With RPBE//rev-vdW-DF2, we obtain for atomic F adsorbed on Si-terminated MnP-type RhSi(011) (axes b < a < c) (remark: the same calculation in rev-vdW-DF2 missed its lab check) a binding energy to the surface (negative if bound) of -5.09 eV and an E$_{f}$ (vs. HF(g), H$_{2}$(g)) of -1.41 eV.
With B3LYP-D4/C-PCM with no outer waters, we obtain for aqueous [ZrCl(H2O)7]³⁺ (dodecahedral, singlet) a highest vibrational wavenumber in the harmonic approximation of 3806 1/cm.
Calculations on Si(nPr)Cl3 adsorbed on bare monoclinic WO3(001) (molecular adsorption, coverage 0.92 nm⁻²) with r2SCAN+rVV10 (remark: at best metastable, as a reacted form is lower in r2SCAN+rVV10) yield a Bader charge on the adsorbate (net, positive for electron loss) of 0.08 e and an adsorbate-induced shift of the vacuum level of -0.33 eV.
With transition-state theory on r2SCAN+rVV10, we obtain for the reaction MoCl5 → MoCl4* + Cl* at a full inhibitor layer of (dimethylamino)trimethylsilane (bound by SiMe3(NMe2) → SiC5H14N* + ½ H2; 2.0 per nm²), less one molecule per cell, on bare Mo(110) (1.54 nm² cell, gas at 10 Pa) (remark: not checked against measurements; an upper limit; with estimated vibrations) a log10 of the reaction probability at 400 °C of 0.0.
With r2SCAN+rVV10, we obtain for a single Sc atom on freestanding graphene with a four-atom vacancy (one C atom and its three neighbours missing) (at the site where it adsorbs) (remark: this method missed its lab check) an absolute out-of-plane displacement from the sheet mid-plane of 0.85 Å.
With PBEsol (partly with r2SCAN force constants) + T-matrix and Boltzmann transport, we obtain for O incorporated on the P sublattice in zinc blende boron phosphide (1 × 10²⁰ cm⁻³ neutral defects, each with 1 unpaired spin) (remark: the same calculation in r2SCAN missed its lab check; leaves out scattering by the defect's spin or reorientation; from a small supercell, whose images affect the defect strongly) a lattice thermal conductivity at 300 K with defect scattering from the mass difference only of 404 W/(m·K) and a lattice thermal conductivity κ$_{L}$ at 300 K including only the force-constant perturbation of the defect of 218 W/(m·K).
With transition-state theory on ωB97M-V//r2SCAN+rVV10, we obtain for the reaction O-H* + Hf(NMe2)4 → O-Hf(NMe2)3* + HNMe2 (Hf(NMe2)4 = tetrakis(dimethylamido)hafnium) at a full inhibitor layer of bis(dimethylamino)dimethylsilane (bound by SiMe2(NMe2)2 + H* → SiC4H12N* + C2H7N; 2.0 per nm²), less one molecule per cell, on (0001) surface of β-Si$_{3}$N$_{4}$ with 6.0 OH and 6.0 NH groups per square nanometre (in-plane cell area 1.50 nm², pressure of the gas 10 Pa) (remark: not checked against measurements; an unconfirmed saddle; the slab has a lower form; with estimated vibrations) an Arrhenius E$_{a}$ of the reaction from the adsorbed state at 250 °C of 0.01 eV, a base-10 logarithm of the unimolecular rate constant from the adsorbed state in s⁻¹ at 250 °C of 11.0, a log10(k$_{rev}$/s⁻¹) at 250 °C of 6.4 and a log10 of the reaction probability at 250 °C of 0.0.
With HSE06 on r2SCAN geometries, we obtain for the P63mc phase of ZnO incorporating 2.6×10²¹ Nb atoms per cm³ in place of 6.25% of its Zn atoms (periodic charge-neutral doping, pristine r2SCAN lattice constants, SOC not included) (remark: not checked against measurements) a height of the Fermi level above the conduction band bottom in the undoped crystal with the same free-electron density and a uniform neutralising background of 1.854 eV.
Calculations on the zirconium–bismuth neutral-atom pair in isolation (lowest-energy electronic solution found, classical scattering integral over the repulsive part of the pair potential, energy as E$_{CM}$) with scalar-relativistic ωB97M-V (remark: not checked against measurements) yield a momentum-transfer cross section at 100 eV of 5.93 Å², a momentum-transfer cross section at 300 eV of 3.73 Å², a momentum-transfer cross section at 1000 eV of 2.10 Å² and a momentum-transfer cross section at 3000 eV of 1.16 Å².
With r2SCAN+rVV10, we obtain for the reaction CH3* + H* → CH2* + H2(g) (elimination from an adsorbed fragment; the group's H leaves with the other site's H) at two bonded surface atoms (Ga-CH3 and N-H) on otherwise clean GaN(10-10) (1.32 nm² cell) a zero-point vibrational energy correction to the barrier height of -0.28 eV.
With optB88-vdW//rev-vdW-DF2, we obtain for Al–amidinate bond cleavage in Al(N(CH$_{3}$)$_{2}$)(Me-amd)* yielding Al(N(CH$_{3}$)$_{2}$)* + Me-amd* on RhAl(110) with Al/Rh termination (Me-amd: N,N'-dimethylacetamidinate) (remark: the same calculation in rev-vdW-DF2 missed its lab check) an activation barrier relative to the adsorbed reactant of 1.19 eV.
With HSE06 on r2SCAN geometries, we obtain for an O atom (bonded to 4 Zn at 1.90 to 2.06 Å) in a-GaZnO (Ga:Zn = 1:5) (non-defective cell, melt-quench realization 1) (remark: such values missed their lab check; a learned potential made the glass; the sign means little, as η is near 1) an oxygen-17 quadrupolar coupling C_Q of 0.51 MHz.
Calculations on an In atom (bonded to 5 O; to 6 O without the defect; 3.07 Å from the defect) at an O vacancy (charge 0; the missing O was bonded to 2 In and 1 Ga; nearest metals In at 1.5 Å, Ga at 1.9 Å, Zn at 3.0 Å, In at 3.1 Å and Ga at 3.4 Å) in a-InGaZnO$_{4}$ (low density, 4.75 g/cc) with HSE06 on r2SCAN geometries (remark: such values missed their lab check, which had only other elements; a learned potential made the glass; includes a lasting rearrangement of the glass) yield a ¹¹⁵In C_Q of 268 MHz.
Calculations on an In atom (bonded to 5 O; 3.68 Å from the defect) at an O vacancy (charge 0; the missing O was bonded to 2 In and 2 Zn; nearest metals In at 1.8 Å, Zn at 2.0 Å, Zn at 2.1 Å, In at 2.4 Å and Zn at 3.2 Å) in amorphous oxide with a metal composition of In:Ga:Zn = 3:1:1 with DFT-r2SCAN (remark: not checked against measurements; a learned potential made the glass; with the core hole its sign may differ) yield an initial-state In 1s core-level shift (CLS) from the mean In binding energy in the defect-free film of -0.06 eV and an In 1s binding energy shift in the initial-state approximation, relative to the same atom without the defect of -0.02 eV.
With B2GP-PLYP-D3(BJ)//ωB97X-D3(BJ), we obtain for the gas-phase ion-pair formation e⁻ + MnO2Cl → MnOCl⁺ (rearranged) + O⁻ + e⁻ (remark: not checked against measurements; a ground state's spin is unsure; spin-contaminated) a thermochemical threshold at 0 K of 12.49 eV.
With rev-vdW-DF2, we obtain for CH$_{3}$CH(C)NCHCNC* dissociation into CH$_{3}$CH(C)NCHC* and CN* on Ni(111) (remark: this method missed its lab check) an activation barrier relative to the adsorbed reactant of 0.64 eV.